DFT results

[r²SCAN] amorphous In-Zn-O with In:Zn = 5:1, In atom (bonded to 5 O; 2.82 Å from the defect) at an O vacancy with one H 2.8 Å away (charge -1; as H on metal; the missing O was bonded to 3 In; the metals nearest to the vacant site are In at 1.5 Å, In at 1.9 Å, In at 2.3 Å, In at 2.8 Å and In at 3.4 Å) (remark: such values missed their lab check, which had only other elements; a learned potential made the glass; metals trap two of the electrons, and in HSE06 such forms are almost never as stable as charge +1): ¹¹⁵In NMR quadrupolar coupling parameter C_Q = 229 MHz, electric field gradient asymmetry parameter = 0.61
[LAK on r2SCAN geometries] amorphous In2O3, In atom (bonded to 6 O; 2.85 Å from the defect) at interstitial H (charge -1; as a hydroxyl; nearest metals In at 2.5 Å, In at 2.7 Å, In at 2.8 Å, In at 2.9 Å and In at 2.9 Å) (remark: such values missed their lab check, which had only other elements; a learned potential made the glass; it may ionize in a larger cell; metals trap two of the electrons, and in HSE06 such forms are almost never as stable as charge +1; includes a lasting rearrangement of the glass; the sign means little, as η is near 1): ¹¹⁵In NMR quadrupolar coupling parameter C_Q = 88 MHz